Calculated properties

Au₂SiS₃ (Cmc2₁) was studied in PBEsol, where its electron effective mass equals 0.40 m_e.

Within r2SCAN, Sc₆AlN₇ (I4/mmm) is found to have an electron effective mass of 0.24 m_e.

Within HSE06, CdPb4Te5 (I4/mmm) is found to have an electron effective mass of 0.17 m_e.

Within r²SCAN+rVV10, CoP₂O₆ (P3̄1m) (remark: not the ground state) is found to have an electron effective mass of 4.37 m_e.

CaZn₃SeTeS₂ (Pmm2) was studied in HLE16, where its electron effective mass equals 0.31 m_e.

Within r2SCAN, KTaP₂ (I4̄2d) is found to have an electron effective mass of 0.72 m_e.

MgB₂C₂ (I4/mcm) was studied in PBEsol, where its electron effective mass equals 0.27 m_e.

Within r2SCAN, CsNa2As (R-3m) is found to have an electron effective mass of 0.14 m_e.

AgYSSe (R3m) was studied in r2SCAN, where its electron effective mass equals 0.95 m_e.

Nb₃VS₁₀ (Pm) was studied in r²SCAN+D3(BJ) (remark: doubtful), where its electron effective mass equals 0.46 m_e.

MgCdHg2SeTe3 (Cm) was studied in r2SCAN, where its electron effective mass equals 0.06 m_e.

Within r²SCAN+D3(BJ), CsYHgBr6 (P312) is found to have an electron effective mass of 0.78 m_e.

Within rVV10, Hf₃TeSe₂H₃I₃ (Cm) (remark: doubtful) is found to have an electron effective mass of 0.59 m_e.

Within HSE06, MgPb₃S₂Se₂ (R3̄m) is found to have an electron effective mass of 0.26 m_e.

Within LDA, GaBAl₄N₆ (Cm) is found to have an electron effective mass of 0.38 m_e.

RbCrTeS (Cm) was studied in HLE16 (remark: doubtful: the gap is so narrow that the bands may be inverted), where its electron effective mass equals 0.41 m_e.

AgInCl₃Br (P1) was studied in r2SCAN, where its electron effective mass equals 0.50 m_e.

Within LDA, K5BrI4 (I4/mmm) is found to have an electron effective mass of 0.33 m_e.

Within EV93, LiBaAs (P6₃/mmc) is found to have an electron effective mass of 0.43 m_e.

ordered HgSn₀.₅Si₀.₅P₂ (I4̄) was studied in r²SCAN+SOC, where its electron effective mass equals 0.07 m_e.

ScSi₂NbO₈ (I4̄m2) was studied in PBEsol, where its electron effective mass equals 1.86 m_e.

ordered Al₀.₅In₀.₅GaO₃ (Cm) was studied in rVV10, where its electron effective mass equals 0.23 m_e.

Within PBEsol+D3(BJ), ordered LiZn₀.₅Cd₀.₅InSe₃ (P1) is found to have an electron effective mass of 0.14 m_e.

Within PBEsol, BaInP (P3m1) (remark: doubtful: two programs disagree under PBEsol) is found to have an electron effective mass of 1.15 m_e.

LiHf₂N₃ (P3̄m1) was studied in TASK, where its electron effective mass equals 0.62 m_e.

InGaAl₄N₆ (Cm) was studied in r2SCAN, where its electron effective mass equals 0.27 m_e.

Within r2SCAN, ordered Mg₀.₅Hg₀.₂₅Zn₀.₂₅Te₀.₂₅Se₀.₇₅ (Pmm2) is found to have an electron effective mass of 0.15 m_e.

AlB₂N₂P (I4̄m2) was studied in PBEsol, where its electron effective mass equals 0.33 m_e.

Within optB88-vdW, Cd3HgZn2S6 (P3m1) is found to have an electron effective mass of 0.09 m_e.

Within PBEsol+D3(BJ), ZnGa₂STe₃ (P1) is found to have an electron effective mass of 0.18 m_e.

Within r2SCAN, CuAl3P2Se2 (P-4m2) is found to have an electron effective mass of 0.41 m_e.

Within r²SCAN+D3(BJ), VWO₅ (P4/n) (remark: doubtful) is found to have an electron effective mass of 1.32 m_e.